Calculated properties

GGA-PBEsol predicts that Co₈As₃P (space group Pm) has an average distance d_avg from P to the 9 nearest atoms of 2.297 Å and an average distance d_avg from As to the 9 nearest atoms of 2.380 Å.
GGA-PBEsol gives Co₈AsP₃ (space group Pm) an average distance d_avg from P to the 9 nearest atoms of 2.292 Å and an average distance d_avg from As to the 9 nearest atoms of 2.371 Å.